Computed values

Compound & Symmetry & System & Theory & Remark & Result \\
\hline
Ge6SeTe5 & Cm & neutral Ge-on-Te antisite (site 3 of 5), 36-atom cell, from the pure elements & r2SCAN & - & formation energy 1.56 eV \\
zincblende aluminium phosphide & F-43m, cubic & neutral interstitial H (H_i), supercell of 54 atoms, under phosphorus-rich conditions & PBEsol & doubtful & formation energy 1.69 eV \\
phosphorus (P) & - & substitutional Ge impurity (Ge_P) in a sheet, on 1 of 32 sublattice sites & MS2 & - & ionization potential 6.04 eV \\
fluorite-type Al2Cu & - & (1 1 0) face, 16.4 Å thick film & PET-OMat-S (machine-learned potential) & - & surface energy 1.27 J/m² \\